Simulation summary

NH4Li2Be2F7 (space group Pnma, orthorhombic) was studied in r2SCAN+SOC, where its magnitude of the valence-band spin splitting equals 0.00 meV, its VB spin-splitting coefficient α equals 0.00 eV Å, its SOC-induced conduction-band spin splitting equals 0.00 meV and its spin-splitting parameter α of the conduction band equals 0.00 eV Å.

Au2AgNi (space group P4/mmm, tetragonal) was studied in r2SCAN, where its Ni–Au nearest-neighbor distance equals 2.63 Å and its Ag–Au nearest-neighbor distance equals 2.90 Å.